DFT results

We ran LDA on La2ScAlO6 (space group C2/m, monoclinic) ((100) plane strained biaxially by +1.5%) and found that its hole mass (harmonic mean over directions) is 1.462 m_e, its energy relative to the unstrained cell is 5.964 meV/atom and its mean in-plane stress, positive in tension is 5.530 GPa.
When ZrS2 (space group Pca21, orthorhombic) is calculated with GFN1-xTB (tight binding), the transverse speed of sound in a polycrystal is 2.838 km/s and the elastic Debye temperature is 345.3 K.
When Ba2TiPbO6 (space group P4/mmm) (at 4 GPa) is calculated with PBEsol, the volume is 13.8 Å³ per atom.
We ran r2SCAN on Ga3Te2S (space group I4/mmm, tetragonal) (pressurized to 3 GPa) (remark: doubtful) and found that its lattice constant c is 17.32 Å.
We ran PBEsol on delafossite CuAlO2 (space group R-3m, rhombohedral) ((0001) plane strained biaxially by -0.8%) and found that its strain normal to the (0001) plane is 0.258 %.
When AlP2N3 (space group C2/m) is calculated with rev-vdW-DF2, the shortest distance from N to its first shell of neighbours is 1.659 Å and the longest distance from N to its first shell of neighbours is 1.889 Å.
We ran PET-MAD-S 1.6 (machine-learned potential) on Li2BiNbO6 (space group R-3) (-0.5% biaxial strain in the (0001) plane) and found that its energy relative to the unstrained cell is 0.415 meV/atom and its mean in-plane stress, positive in tension is -1.184 GPa.
We ran PBE on Ru3Rh (space group P-6m2, hexagonal) (in the Ru3Co lattice) and found that its density of states within about 0.2 eV of the Fermi level is 0.820 states/eV per atom and its mean Fermi velocity is 5.489 10⁵ m/s.
We ran PBEsol on SrCaRu2O6 (space group Amm2, orthorhombic) (-0.8% [001] uniaxial strain) and found that its energy relative to the unstrained cell is 0.425 meV/atom and its uniaxial stress, positive in tension is -1.281 GPa.
We ran PBEsol on diamond-cubic Ge (space group Fd-3m) and found that its Poisson's ratio (Hill average) is 0.218, its Vickers hardness (empirical estimate) is 7.168 GPa, its longitudinal speed of sound in a polycrystal is 5.012 km/s, its transverse speed of sound in a polycrystal is 3.008 km/s and its elastic Debye temperature is 348.4 K. Measurements on Ge (Fd-3m) find a Poisson's ratio of 0.26 (diamond, 300 K), a microindentation hardness of 7.85 GPa (single crystal), a longitudinal speed of sound of 5400 m/s, a transverse speed of sound of 3.1 km/s (293 K) and a Debye temperature of 374 K (diamond, 300 K).
When Ni5AuSn2 (space group Amm2, orthorhombic) is calculated with PBEsol, the density is 11.26 g/cm³, the mean distance to the nearest neighbour is 2.569 Å, the lattice constant a is 4.303 Å, the lattice constant b is 5.481 Å, the lattice constant c is 9.100 Å and the mean distance from the Au site to its 12 nearest neighbours is 2.684 Å.
When Li2ScAlO4 (space group P-3m1, trigonal) is calculated with revPBE, the lowest optical phonon at the zone centre (negative if imaginary) is -163.3 cm⁻¹.
We ran HSE06@PBE on PbSiCl6 (space group C2) (+2.4% uniaxial strain along [100]) and found that its calculated band gap is 4.61 eV.
When Cu2InAlO4 (space group P-3m1, trigonal) is calculated with MACE-MPA-0 (machine-learned potential), the volume is 12.3 Å³ per atom.
When Cu2NiSn (space group Pm, monoclinic) is calculated with LDA, the lattice constant a is 4.608 Å, the lattice constant b is 4.224 Å, the lattice constant c is 5.265 Å, the density is 9.869 g/cm³, the mean distance to the nearest neighbour is 2.548 Å and the β of the conventional cell is 90.47 °.
When Ti2PSn (space group P63/mmc, hexagonal) is calculated with RPBE, the density of states within about 0.2 eV of the Fermi level is 0.793 states/eV per atom.
We ran PBEsol+SOC on a sheet of GeIn2Te4 (on the lattice of GeBi2Te4) (remark: doubtful) and found that its density of states within about 0.2 eV of the Fermi level is 0.219 states/eV per atom.
We ran LDA on ScInAl2N4 (space group P3m1, trigonal) and found that its mean electronic relative permittivity is 6.000 and its long-wavelength refractive index (mean over directions) is 2.450.
When MnCoPt3Ni3 (space group P-4m2, tetragonal) is calculated with SevenNet-l3i5 (machine-learned potential), the bulk modulus is 212 GPa.
When CrTiCN (space group P4/mmm, tetragonal) is calculated with PBEsol, the volume is 8.9 Å³ per atom.
When Ti4MoN5 (space group R-3m, rhombohedral) (-3% [0001] uniaxial strain) is calculated with PET-OMAD-S (machine-learned potential), the volume is 9.3 Å³ per atom.
When TaW2MoSe8 (space group P-6m2, hexagonal) is calculated with GFN1-xTB (tight binding) (remark: without LO-TO splitting), the highest zone-center phonon is 302 cm⁻¹.
When MnPtNi6 (space group Fm-3m, cubic) is calculated with SevenNet-0 (machine-learned potential), the volume is 11.6 Å³ per atom.
When Be3Zn3SSe5 (space group P3m1, trigonal) is calculated with PBEsol, the hole mass (harmonic mean over directions) is 0.399 m_e.